1. RuF2* dissociation to RuF* + F* at the (0001) surface of ruthenium: harmonic transition-state theory on RPBE//rev-vdW-DF2 log10 of the forward rate constant in s⁻¹ (200 °C) 11.5, log10 of the forward rate constant in s⁻¹ (300 °C) 11.8, log10 of the forward rate constant in s⁻¹ (400 °C) 12.0, log10 of the backward rate constant in s⁻¹ (300 °C, per site at unit coverages) 8.1
2. bond-breaking step that turns adsorbed CNH into adsorbed CN plus hydrogen adatom on Al/Sc-terminated Al3Sc(111): harmonic transition-state theory on r²SCAN+rVV10//rev-vdW-DF2 (remark: the same calculation in rev-vdW-DF2 missed its lab check on barriers) log10 of the forward rate constant in s⁻¹ (200 °C) 3.4, log10 of the forward rate constant in s⁻¹ (300 °C) 5.2, log10 of the forward rate constant in s⁻¹ (400 °C) 6.6
3. decomposition of adsorbed MoO2Cl to adsorbed MoOCl and adsorbed O on the silicon-terminated (10-11) face of hexagonal MoSi2: harmonic transition-state theory on RPBE//rev-vdW-DF2 (remark: only an estimate, as no saddle converged) log10 of the forward rate constant in s⁻¹ (200 °C) 5.5, log10 of the forward rate constant in s⁻¹ (300 °C) 6.7, log10 of the forward rate constant in s⁻¹ (400 °C) 7.6, log10 of the backward rate constant in s⁻¹ (300 °C, per site at unit coverages) 7.9
4. C2H6* dissociation to C2H5* + H* at the (111) surface of molybdenum: harmonic transition-state theory on rev-vdW-DF2 (remark: this method missed its lab check on barriers) log10 of the forward rate constant in s⁻¹ (200 °C) 7.8, log10 of the forward rate constant in s⁻¹ (300 °C) 8.5, log10 of the forward rate constant in s⁻¹ (400 °C) 9.0, log10 of the backward rate constant in s⁻¹ (300 °C, per site at unit coverages) 5.0, log10 of the reaction probability per collision from the gas (300 °C) -3.5
5. reaction SiH3SiH2* → SiH3* + SiH2* on Si/Ti-terminated C54-TiSi2(131) (axes a < b < c): harmonic transition-state theory on optB88-vdW//rev-vdW-DF2 (remark: the same calculation in rev-vdW-DF2 missed its lab check on barriers; an adsorbate has partly split) log10 of the forward rate constant in s⁻¹ (200 °C) 12.0, log10 of the forward rate constant in s⁻¹ (300 °C) 12.1, log10 of the forward rate constant in s⁻¹ (400 °C) 12.2
6. reaction Rh(C2H4)(Cp)* → Rh(Cp)* + C2H4* on Rh(111): harmonic transition-state theory on rev-vdW-DF2 (remark: this method missed its lab check on barriers) log10 of the forward rate constant in s⁻¹ (200 °C) 8.6, log10 of the forward rate constant in s⁻¹ (300 °C) 9.3, log10 of the forward rate constant in s⁻¹ (400 °C) 9.8, log10 of the backward rate constant in s⁻¹ (300 °C, per site at unit coverages) 7.5
7. reaction Ir(MeCp)* + O* → Ir(cyclo[C(CH2)CHCHCHCH])* + OH* on Ir(211): harmonic transition-state theory on rev-vdW-DF2 (remark: this method missed its lab check on barriers) log10 of the forward rate constant in s⁻¹ (200 °C, per site at unit coverages) 1.5, log10 of the forward rate constant in s⁻¹ (300 °C, per site at unit coverages) 3.3, log10 of the forward rate constant in s⁻¹ (400 °C, per site at unit coverages) 4.7, log10 of the backward rate constant in s⁻¹ (300 °C, per site at unit coverages) -1.6
8. reaction cyclo[CH(Si)CHCHCHCH]* → (Cp)* + Si* on Si-terminated NbSi2(10-12): harmonic transition-state theory on rev-vdW-DF2 (remark: this method missed its lab check on barriers; the barrier may be too low, as DFT didn't follow the whole path) log10 of the forward rate constant in s⁻¹ (200 °C) 3.3, log10 of the forward rate constant in s⁻¹ (300 °C) 5.2, log10 of the forward rate constant in s⁻¹ (400 °C) 6.5, log10 of the backward rate constant in s⁻¹ (300 °C, per site at unit coverages) 6.3
9. the reaction cyclo[C(CH3)(SiH)CHCHCHCH]* → (MeCp)* + SiH* on Sc/Si-terminated ScSi(010) (axes c < a < b): harmonic transition-state theory on optB88-vdW//rev-vdW-DF2 (remark: the same calculation in rev-vdW-DF2 missed its lab check on barriers; the program warned about an electronic state) log10 of the forward rate constant in s⁻¹ (200 °C) 9.6, log10 of the forward rate constant in s⁻¹ (300 °C) 10.0, log10 of the forward rate constant in s⁻¹ (400 °C) 10.4, log10 of the backward rate constant in s⁻¹ (300 °C, per site at unit coverages) -3.9
10. CF3C(O)CC(O)CF(O)O* dissociation to CF3C(O)CC(O)CFO* + O* at the (111) surface of copper: harmonic transition-state theory on RPBE//rev-vdW-DF2 log10 of the forward rate constant in s⁻¹ (200 °C) 12.3, log10 of the forward rate constant in s⁻¹ (300 °C) 12.4, log10 of the forward rate constant in s⁻¹ (400 °C) 12.6, log10 of the backward rate constant in s⁻¹ (300 °C, per site at unit coverages) 5.7
11. dissociation of adsorbed CH2CHCH2 into CH2CCH2* and H* on Si-terminated NiSi2(111): harmonic transition-state theory on optB88-vdW//rev-vdW-DF2 (remark: the same calculation in rev-vdW-DF2 missed its lab check on barriers) log10 of the forward rate constant in s⁻¹ (200 °C) 0.1, log10 of the forward rate constant in s⁻¹ (300 °C) 2.5, log10 of the forward rate constant in s⁻¹ (400 °C) 4.2, log10 of the backward rate constant in s⁻¹ (300 °C, per site at unit coverages) 3.2
12. reaction Co(Me-amd)* → Co(CH3NC(CH3)NCH2)* + H* on Al/Co-terminated CoAl(110), Me-amd: N,N'-dimethylacetamidinate: harmonic transition-state theory on RPBE//rev-vdW-DF2 log10 of the forward rate constant in s⁻¹ (200 °C) 10.0, log10 of the forward rate constant in s⁻¹ (300 °C) 10.5, log10 of the forward rate constant in s⁻¹ (400 °C) 10.9
13. reaction Cu(Cp)* → Cu* + (Cp)* on Al-terminated θ-CuAl2(001): harmonic transition-state theory on RPBE//rev-vdW-DF2 (remark: the saddle has no imaginary mode on a rigid slab; the surface itself rearranges) log10 of the forward rate constant in s⁻¹ (200 °C) 5.8, log10 of the forward rate constant in s⁻¹ (300 °C) 6.9, log10 of the forward rate constant in s⁻¹ (400 °C) 7.7
14. Mo(NH)F2* rearrangement to Mo(HF)NF* over Mo/N-terminated β-Mo2N(001): harmonic transition-state theory on r²SCAN+rVV10//rev-vdW-DF2 (remark: the same calculation in rev-vdW-DF2 missed its lab check on barriers; no saddle, and the path may rise further) log10 of the forward rate constant in s⁻¹ (200 °C) -5.6, log10 of the forward rate constant in s⁻¹ (300 °C) -2.1, log10 of the forward rate constant in s⁻¹ (400 °C) 0.3
15. reaction cyclo[CH2CH2CHCHCH]* → CpH* + H* on Ru/Si-terminated CsCl-type RuSi(110): harmonic transition-state theory on rev-vdW-DF2 (remark: this method missed its lab check on barriers) log10 of the forward rate constant in s⁻¹ (200 °C) 7.6, log10 of the forward rate constant in s⁻¹ (300 °C) 8.6, log10 of the forward rate constant in s⁻¹ (400 °C) 9.4, log10 of the backward rate constant in s⁻¹ (300 °C, per site at unit coverages) 7.4
16. H loss from adsorbed AlH(CH3)2 to give Al(CH3)2* and H* on the Al/Ni termination of NiAl(110) after preadsorption of 8.5 CO/nm², lateral cell area: 0.94 nm²: harmonic transition-state theory on r²SCAN+rVV10//rev-vdW-DF2 (remark: the same calculation in rev-vdW-DF2 missed its lab check on clean surfaces' barriers) log10 of the forward rate constant in s⁻¹ (200 °C) 10.2, log10 of the forward rate constant in s⁻¹ (300 °C) 10.6, log10 of the forward rate constant in s⁻¹ (400 °C) 10.9